Simulation summary

compound & symmetry & case & theory & result \\
\hline
TaNb6Cd7 & Amm2 & - & DFT-r2SCAN & ρ 9.09 g/cc; E$_{hull}$ (compound itself excluded from the hull) 44 meV atom⁻¹; cohesive energy 3.82 eV atom⁻¹; DOS at E$_{F}$ 0.84 per eV per atom \\
YSb$_{3}$S$_{6}$ & Pmn2$_{1}$, No. 31 & gap: HSE06, wavelength: 1310, height: 262 & MPB, on r2SCAN with the gap of HSE06 & smallest centre-to-centre separation of a waveguide pair at λ = 1310 nm 878 nm \\
SnGeS$_{2}$ & P2$_{1}$/c, No. 14 & temperature: 600, bands: hse06, carriers: electrons, doping: 19 & phonons at Γ and the response to a field (r2SCAN+rVV10) & DC dielectric constant specified in the AMSET settings 24.9; effective polar optical phonon energy ħω_po 30 meV \\
Sc$_{2}$VMoC$_{4}$ & P6$_{3}$/mmc, No. 194 & - & DFT-PBEsol & atomic volume 11 Å³ per atom \\
AlO$_{2}$H & R$\bar{3}$m, No. 166 & - & DFT-r2SCAN & total magnetic moment per atom 0.0 Bohr magnetons per atom \\
Sr2LuTaS6 & P21/c & - & a learned potential, on a structure that the potential relaxed and DFT didn't & volume after relaxation with a machine-learning interatomic potential instead of DFT 23.00 Å³ per atom; E$_{f}$ (MLIP energy and geometry, not DFT-relaxed) -1.944 eV atom⁻¹; MLP-predicted formation energy with respect to competing phases for a structure relaxed by the MLP only, without DFT 42 meV atom⁻¹ \\
Ag$_{2}$Sn (01$\bar{1}$1) & P$\bar{3}$m1, No. 164 & - & r2SCAN+rVV10 & workfunction 4.3 eV \\
ZnInPS & R3m, No. 160 & - & DFT-HSE06 & calculated bandgap 1.7 eV \\
AuGaTe2 & I-42d & - & DFT-HSE06 & formation enthalpy -0.3 eV atom⁻¹ \\
CaGdTiTaO7 & Imma & - & DFT-r2SCAN & largest site-resolved magnetic moment 6.83 μ_B; magnetization 0.00 T; energy of the lowest non-ferromagnetic order relative to the ferromagnetic state -1 meV per magnetic atom \\
Lu$_{2}$SnN & P6$_{3}$/mmc, No. 194 & - & DFT-r2SCAN & intrinsic resistivity at 300 K 21 uOhm cm \\
CsLaIn$_{4}$I$_{8}$ & I$\bar{4}$, No. 82 & - & r2SCAN+rVV10 & formation enthalpy -1.0 eV atom⁻¹ \\